a free-standing (011) film of 8 cation layers cut from polar orthorhombic (Pca21) Hf0.5Zr0.5O2 (polar axis c, Hf and Zr in alternate planes, at +1.5% biaxial strain, bare, faces named by its polarization as cut) was studied in r²SCAN+rVV10 (remark: not checked against measurements), where its longitudinal in-plane stress along the cell's 5.33 Å side in an equally strained bulk crystal (tension taken as positive) equals 5.83 GPa, its normal stress in the film plane at 90° to the 5.33 Å cell edge for bulk material under identical strain (compression negative) equals 4.96 GPa and its in-plane shear stress along the 5.33 Å cell axis (absolute value, bulk reference at the same strain) equals 0.04 GPa.